First-principles data

| crystal | system | theory | remark | result |
|---|---|---|---|---|
| a-SiO2 terminated by OH at an areal density of 4.1 nm⁻² | band of the antisymmetric C-H stretch of CH3 bonded to C (5 modes per cell) at the reacting site before the step O-H* + O-Hf(NEtMe)3* → (O)2Hf(NEtMe)2* + HNEtMe (earlier: Hf(NEtMe)4 binds at O-H and loses NEtMe as HNEtMe), A_cell = 1.5 nm² | r2SCAN+rVV10 | not checked against measurements; one small patch, and a learned potential made the glass | IR intensity per cell from the dynamic dipole normal to the surface 28 km/mol |
| wurtzite GaN with B on 6.25% of the cation sites | stress-free, one quasi-random Ga45B3N48 cell, lowest unconstrained path found for polarization reversal in 48 formula units | HSE06 on r2SCAN+rVV10 geometries | not checked against measurements | ferroelectric switching barrier 109.7 meV per formula unit |
| polar o-phase (Pca21) HfO2 (111) film with 5 layers of metal ions and vacuum on both sides | polar axis ∥ c, double-sided HF adsorption at 1 per 45 Å² per face | PBEsol on r2SCAN+rVV10 geometries | not checked against measurements | parent-crystal ΔE vs. bulk monoclinic (P21/c) 60.0 meV per cation |
| an O vacancy in amorphous InGaZnO4 of low density (4.75 g/cm³) | 168-atom sample no. 8, Fermi level at the conduction band minimum, against ½O2 | HSE06 (relaxed in HSE06) | a learned potential made the glass; not checked against measurements; corrected for the glass's own relaxation; a lower path may be missing | E_form,min + E_mig (long-range), charge +2 4.30 eV |
| perovskite (SrTiO3)_4 containing 1 Sr-site La and 1 Ti-site Al | lowest-energy arrangement identified, (001) epitaxial film, biaxial misfit strain -1%, P2, apc ≤ bpc | r2SCAN+rVV10 | not checked against measurements; for one orientation of the dopants | unit-cell edge length a 3.827 Å; b-axis lattice constant 3.827 Å; c-axis length 3.911 Å; volume per formula unit 57.27 Å³; mean octahedron–anion–octahedron bond angle 171.9 degrees |
| tetragonal (P4mm) BaTiO3(001) sandwiched between short-circuited V(001) electrodes | 17 cation planes thick, ending in BaO, bcc V strained to fit the film, abrupt single-domain model, polarity named as it started | r2SCAN+rVV10 | not checked against measurements; the electrode is strained by up to 5.9%; the film lost most of its polarization as it relaxed; carriers spilled into the film in r2SCAN+rVV10, so barriers and fields reflect a pinned band edge, not the interface; rough, as the potential in the film isn't linear | internal electric field along the film normal (positive along the polarization) -0.1 MV/cm |
| bare Ru(0001) | reaction [C2H3O2]* + Ta(NMe2)5 → NMe2* + [C2H3O2]Ta(NMe2)4* (Ta(NMe2)5 = pentakis(dimethylamido)tantalum) at a full inhibitor layer of acetic acid (bound by AcOH → C2H3O2* + ½ H2; 7.6 per nm²), 1.57 nm² cell, gas at 10 Pa | transition-state theory on r2SCAN+rVV10 | not checked against measurements; a surface atom is drawn up, over an unknown barrier; from a constrained structure, not a true saddle; with estimated vibrations | log10 of the prefactor of the reaction from the adsorbed state in s⁻¹ at 250 °C 9.6; log10 k_fwd (k_fwd in s⁻¹, adsorbed reactant) at 250 °C -57.8 |
| gaseous Si(NH2)3(NMe2) | - | PBE0-D3(BJ) | - | coordination bond length Si-N, central atom to ligand 1.720 Å; IAO net atomic charge on the central silicon atom 1.53 e; q(Si) of the central atom from Bader analysis 3.16 e |